First-principles data

| Compound | Space group | System | Theory | Remark | Result |
|---|---|---|---|---|---|
| MoPt3 | I4/mmm | (100) surface, 5.8 Å film | HSE06 hybrid DFT | doubtful: it includes the strain energy of another functional's geometry | surface energy σ 2.58 J/m² |
| Mg2Si | P-62m | (10-10) surface, 18.2 Å film | DFT-LDA | doubtful: it includes the strain energy of another functional's geometry | surface energy σ 0.96 J/m² |
| Ti2VO4 | Fdd2, orthorhombic | - | SevenNet-l3i5 (machine-learned potential) | doubtful: it relaxed to a cell whose proportions differ from the given one's by over 8% | softest optical mode frequency at q = 0 (negative if unstable) -66.62 cm⁻¹ |
| K3BAs2 | C2/c, monoclinic | phosphorus replacing arsenic, 1 in 8 | vdW-DF2 | doubtful: it includes the strain energy of another functional's geometry | substitution energy -0.35 eV |
| Mg2Zn4Se3Te3 | Cm, monoclinic | bismuth replacing tellurium (next to 4 Zn), 1 in 9 | HSE06 hybrid DFT | - | theoretical largest Eg near the Fermi energy 1.300 eV; theoretical occupied-unoccupied gap 0.000 eV |
| CaAg2Cu9 | C2/m, monoclinic | neutral interstitial oxygen atom, 36-atom cell, from the pure elements | r2SCAN meta-GGA | - | E_f -1.12 eV |
| MoReS3Se | Cm, monoclinic | 2D sheet, 3 layers | r²SCAN+D3(BJ) | - | mean density of states in a window of roughly ±0.2 eV centred on EF 0.473 states/eV per atom |
| CaMg5Pt6 | Cmmm | - | HSE06 hybrid DFT | - | theoretical VBM–CBM gap 0.00 eV |
| ScCu4Al | F-43m, cubic | gallium replacing aluminum, 1 in 4 | DFT (PBEsol) | - | mean density of states in a window of roughly ±0.4 eV centred on EF 0.268 states/eV per atom |
| Hf5Ge3 | P6_3/mcm, hexagonal | - | DFT (PBEsol) | - | mean density of states in a window of roughly ±0.4 eV centred on EF 0.497 states/eV per atom |
| Co2Ni(110) surface | I4/mmm, tetragonal | 5.2 Å film | DFT (PBEsol) | - | mean density of states in a window of roughly ±0.2 eV centred on EF 1.486 states/eV per atom; spin polarization ratio near the Fermi energy -80.59 %; maximum local spin moment 1.942 μB |
| MgTi5Ni6 | C2/m, monoclinic | tantalum replacing titanium (site 2 of 3), 1 in 10 | r2SCAN meta-GGA | - | mean density of states in a window of roughly ±0.4 eV centred on EF 0.927 states/eV per atom |